First-principles data

According to HISS, Al(Ga) in Rh2Ga2Ge (space group P-3m1) (1 in 12) has a density of states within about 0.4 eV of the Fermi level of 0.332 states/eV per atom.
According to r2SCAN meta-GGA, the (100) surface of Co3NiSiGe (space group Pmn21) (3.7 Å film) has a magnetic moment of 0.87 μB per atom.
According to DFT (PBEsol), a neutral Al interstitial in CaAl2Se4 (space group Cccm) (28-atom cell, from the pure elements) has a formation energy of 2.39 eV.
According to PET-MAD-S 1.6 (machine-learned potential), ScHfCu (space group P4/nmm) has a formation energy of -0.16 eV per atom.
At the r2SCAN meta-GGA level, CoNiAuCuN (space group Pmmm) shows a volume of 11.4 Å³ per atom.
According to r2SCAN-L, Zr(Nb) in TaNbN (space group P-3m1) (1 in 8) has a density of states within about 0.4 eV of the Fermi level of 0.446 states/eV per atom.
At the DFT (PBEsol) level, Fe(V) in wolframite-type InVO4 (space group P2/c) (1 in 4) shows a calculated widest gap near the Fermi level of 0.940 eV and a calculated gap between filled and empty levels of 0.940 eV.
At the HSE06 hybrid DFT level, the MoNiAu2(1 1 0) surface (space group P4mm) (7.8 Å film) (remark: doubtful: it includes the strain energy of another functional's geometry) shows a surface energy of 1.50 J/m².
At the SevenNet-0+D3(BJ) (machine-learned potential) level, Ba2SnGeO6 (space group P2_1) shows a shear modulus (Hill average) of 26.43 GPa, a Young's modulus (Hill average) of 68.05 GPa, a highest zone-centre vibration of the computed cell of 746.3 cm⁻¹, an energy of mixing from BaGeO3 and BaSnO3 in the P212121 structure of 16.80 meV/atom, a Poisson's ratio (Hill average) of 0.287 and a longitudinal speed of sound in a polycrystal of 4.141 km/s.
At the HSE06 hybrid DFT level, O(F) (site 1 of 3) in CaCuF5 (space group C2/c) (5% O) (remark: not the ground state; doubtful: the run may have ended in a false, metastable or unconverged electronic or spin state) shows a calculated widest gap near the Fermi level of 1.226 eV, a calculated gap between filled and empty levels of 1.226 eV, a net spin moment of the cell of 7 μB and a largest spin moment on one atom of 1.329 μB.
According to HISS, the (101) surface of PtCu6 (space group I4/mmm) (8.0 Å film) has a work function of 4.47 eV.
According to r2SCAN meta-GGA, the (010) surface of Cu2AsSe2S (space group Cmc21) (3.7 Å film) has a surface energy of 0.15 J/m².